Calculated properties

We ran r²SCAN on monoclinic Tl2Pb2NpO6 in C2/m and found that its effective density of states for holes at T = 300 K is 1.3e+21 cm⁻³, its VB1–VB2 splitting in the spin channel of the VBM is 0.22 eV and its absolute energy difference between the majority- and minority-spin VBMs is 0.30 eV.

We ran r2SCAN+rVV10 on triclinic C10H20CdN10O10 in P-1 and found that its per-atom electron population of the occupied Cd(4d) states is 10, its VBM-referenced center of mass of the occupied Cd 4d partial DOS is -5.91 eV, its per-atom electron population of the occupied C(2p) states is 2.3, its VBM-referenced center of mass of the occupied C 2p partial DOS is -5.71 eV, its per-atom electron population of the occupied O(2p) states is 4.9 and its VBM-referenced center of mass of the occupied O 2p partial DOS is -3.73 eV.

When monoclinic Y3GaOS in P21/m is calculated with r²SCAN, the electric field gradient V_zz at Ga is -7.48 ×10²¹ V/m², the η_Q(Ga) is 0.63, the Ga quadrupolar coupling constant C_Q (absolute value) is 30.9 MHz, the highest zero-field quadrupole resonance frequency of the Ga nuclei is 16.5 MHz, the electric field gradient V_zz at O is 0.44 ×10²¹ V/m² and the η_Q(O) is 0.25.

We ran r²SCAN on Yb2BeSi3 in Fmmm and found that its mean interband ε″ (800–2500 nm) is 25.

We ran r2SCAN shifted to the HSE06 gap on cubic AcGaO3 in Pm-3m and found that its E_onset (direct absorption, α = 10/μm) is 6.99 eV, its absorption coefficient at 589 nm from direct transitions is 0.00 per μm and its ideal PCE at 0.5 μm absorber thickness (direct transitions only) is 0.0 %.

We ran HSE on orthorhombic Rb4AtBr3 in Cmmm and found that its computed VBM–CBM gap is 4.43 eV.

When monoclinic La2IrAgIn in P21/m is calculated with r²SCAN, the DOS at the Fermi level (SOC included) is 0.65 per eV per atom.

We ran r²SCAN on rhombohedral Hf2ZrN2 in R-3m and found that its Hf 5d projected DOS at the Fermi level (states/eV per Hf atom) is 0.41, its Zr 4d projected DOS at the Fermi level (states/eV per Zr atom) is 0.27 and its N 2p projected DOS at the Fermi level (states/eV per N atom) is 0.080.

We ran r²SCAN on hexagonal RaGdSi4N7 in P63mc and found that its basal-plane hole effective mass is 7.6 mₑ and its hole effective mass along the c axis is 0.91 mₑ.

When tetragonal RhPd12Ag3 in P4/mmm is calculated with r²SCAN, the avg. Bader vol. (Rh) is 14.8 Å³, the avg. Bader vol. (Pd) is 15.4 Å³ and the avg. Bader vol. (Ag) is 14.9 Å³.

When orthorhombic Ba3Bi4 in Fdd2 is calculated with r2SCAN shifted to the HSE06 gap+SOC, the static refractive index n(0) is 4.21, the ε_inf is 17.8, the 589 nm refractive index is 2.89, the static electronic birefringence is 0.797, the birefringence at 589 nm is 0.207 and the E_onset (direct absorption, α = 1/μm) is 0.46 eV.

We ran r²SCAN on orthorhombic Sr2NiZn3 in Pmm2 and found that its worst-axis ρ_0λ is 18.6 ×10⁻¹⁶ Ω m².